DFT results

r2SCAN+rVV10 run on a free-standing (101) film of 8 cation layers cut from polar orthorhombic (Pca21) HfO2, polar axis c, with 1 × (OH⁻ added on the positive face and H⁺ added on the negative face) per 36 Å² cell (remark: not checked against measurements) finished: mean Bader charge of the cations in cation layer 1 from the face the polarization points toward = 2.60 e, mean Bader charge of the cations in cation layer 2 from the face the polarization points toward = 2.65 e, mean Bader charge of the cations in cation layer 3 from the face the polarization points toward = 2.67 e, mean Bader charge of the cations in cation layer 4 from the face the polarization points toward = 2.66 e, mean Bader charge of the cations in cation layer 5 from the face the polarization points toward = 2.66 e, mean Bader charge of the cations in cation layer 6 from the face the polarization points toward = 2.66 e
r2SCAN+rVV10 run on Pca2_1 ZrO2 (001) slab in vacuum (2 cation layers), c as the polar axis, 1 O²⁻ taken from the negative surface and placed on the positive one per 1×2 cell of area 53 Å², polarity that of the as-cut slab (remark: not checked against measurements; the film left that phase as it relaxed, and what it became depends on the search) finished: mean Bader charge of the cations in cation layer 1 from the face the polarization points toward = 2.59 e, mean Bader charge of the cations in cation layer 2 from the face the polarization points toward = 2.58 e
r2SCAN+rVV10 run on freestanding (010)-oriented antipolar Pbca Hf0.5Zr0.5O2 thin film with a thickness of 6 cation layers, indexed on a 10.0 × 5.2 × 5.1 Å cell, Hf and Zr in alternate planes, in-plane lattice relaxed, with areas as cut, bare (remark: not checked against measurements) finished: average cation Bader charge in cation layer 1 (counted from the surface with the higher vacuum level) = 2.58 e, average cation Bader charge in cation layer 2 (counted from the surface with the higher vacuum level) = 2.67 e, average cation Bader charge in cation layer 3 (counted from the surface with the higher vacuum level) = 2.67 e, average cation Bader charge in cation layer 4 (counted from the surface with the higher vacuum level) = 2.67 e, average cation Bader charge in cation layer 5 (counted from the surface with the higher vacuum level) = 2.67 e, average cation Bader charge in cation layer 6 (counted from the surface with the higher vacuum level) = 2.58 e